Calculated properties

r2SCAN+D3(BJ) predicts that an atomically thin sheet of ScSe2 (scandium selenide) [P-1] (3 layers) has a hole effective mass m_h* harmonically averaged over directions of 1.157 m_e.

DFT (PBEsol) gives Hg substituting for Al in Ca4Zn2Al [R-3m] (1 in 4) a substitutional energy of -0.76 eV.

HISS predicts that the (11-20) surface of Ga2Al2BAs5 [R3m] (3.9 Å film) has an ionization potential (IP) of 6.08 eV.

DFT (PBEsol) gives a neutral Ga interstitial in La3GaO [P4/mmm] (25-atom cell, from the pure elements) a ΔE_f of 0.69 eV.

r2SCAN meta-GGA gives the (11-20) surface of Ta2NbCN2 [P3m1] (8.9 Å film) an electron work function of 4.47 eV.

r2SCAN meta-GGA predicts that substitutional P on the O site (site 1 of 2) in MgAl2TiO6 (magnesium aluminum titanium oxide) [R3] (1 in 24) has a M_tot per cell of 1 μ_B and a largest atomic spin magnetic moment of 0.420 μ_B.

r2SCAN+SOC gives the (100) surface of SrCa2Ga2 [I4/mmm] (9.7 Å film) a calculated band gap of 0.00 eV.

r2SCAN meta-GGA gives a (100)-oriented surface of intermetallic CaLa2Pt2 [P4/mbm] (4.0 Å film) a mean distance to the closest neighbouring atom of 2.789 Å, a film thickness measured between the outermost atomic centers of 3.362 Å and a shortest nearest-neighbor distance of 2.666 Å.

DFT (PBEsol) predicts that a (100)-oriented surface of Cu5Al2Si (copper aluminum silicide) [I4/mmm] (3.8 Å film) has an electron work function of 4.54 eV.

r2SCAN meta-GGA gives a (001)-oriented surface of intermetallic V6W5Mo [Immm] (19.3 Å film) a mean distance to the closest neighbouring atom of 2.625 Å, a film thickness measured between the outermost atomic centers of 17.27 Å and a shortest nearest-neighbor distance of 2.570 Å.

DFT (PBEsol) predicts that substitutional I on the Te site (next to 3 Cu and 1 Ga) in CuGaTe2 (copper gallium telluride) [P3m1] (1 in 18) (remark: doubtful: the average over energy may be far from the value at the Fermi level itself, and can even change the other way) has a DOS within ~0.4 eV of E_F of 0.257 states/eV per atom.

PET-OMat-S (machine-learned potential) gives a (110)-oriented surface of intermetallic CaYAgAl [F-43m] (5.1 Å film) a surface formation energy of 0.70 J m⁻².

DFT (PBEsol) predicts that a film with its surfaces parallel to the (110) planes of intermetallic WIr2Al (about 10 Å thick, with Cu for the outermost Al) has a mean distance to the closest neighbouring atom of 2.580 Å, a thickness excluding van der Waals radii of 8.297 Å and a distance from a substituted site to the nearest host atom in the film of 2.692 Å.

DFT (PBEsol) gives Ti2VSi6 (titanium vanadium silicide) [C222] a DOS within ~0.2 eV of E_F of 0.342 states/eV per atom, a G_VRH of 140.4 GPa, a VRH-averaged elastic modulus E of 327.9 GPa, a Poisson's ratio (Voigt–Reuss–Hill average) of 0.168, a longitudinal sound velocity v_l (polycrystalline) of 8.982 km/s and a polycrystalline shear wave velocity of 5.673 km/s.

TM predicts that Y4SiPSe2 [P2/m] has an average volume per atom of 23.6 Å³ per atom.

TASK predicts that the neutral Ta vacancy (next to 12 Fe, 3 Ga and 1 Nb) in intermetallic Ta2NbFe8Ga [P3m1] (36-atom cell) (remark: doubtful) has a DOS within ~0.4 eV of E_F of 0.851 states/eV per atom, a spin polarisation in the vicinity of the Fermi level of -9.71 % and a largest atomic spin magnetic moment of 2.677 μ_B.

SevenNet-l3i5 (machine-learned potential) predicts that intermetallic Fe2Pd3Pt3 [Fmmm] (remark: not the ground state) has a polycrystalline shear wave velocity of 2.456 km/s and a Debye temperature from elastic wave velocities of 333.6 K.

MGGAC gives a (110) film of Ba2MgAu (about 8 Å thick (on the ordered crystal's own axes), with Ag for the outermost Au) a DOS within ~0.2 eV of E_F of 1.077 states/eV per atom.

DFT (PBEsol) gives Ga4WMoSb2O16 [Immm] an average volume per atom of 10.9 Å³ per atom.

vdW-DF3-opt1 predicts that substitutional Y on the Ti site in H-phase AlTi2C (1 in 16) has a DOS within ~0.4 eV of E_F of 0.465 states/eV per atom.

MACE-MPA-0 (machine-learned potential) predicts that La2MnRh4B4 (lanthanum manganese rhodium boride) [C2/m] has a polycrystalline shear wave velocity of 2.837 km/s and a Debye temperature from elastic wave velocities of 388.6 K.

vdW-DF2 predicts that intermetallic IrRh2Pt12 [I4/m] has a calculated band gap of 0.00 eV.

WC gives intermetallic NiAl [P3m1] a DOS within ~0.4 eV of E_F of 0.668 states/eV per atom.

r2SCAN meta-GGA predicts that substitutional F on the O site in CmO2 [Fm-3m] (1 in 16) (remark: doubtful) has a DOS within ~0.4 eV of E_F of 0.547 states/eV per atom and a spin polarisation in the vicinity of the Fermi level of 100 %.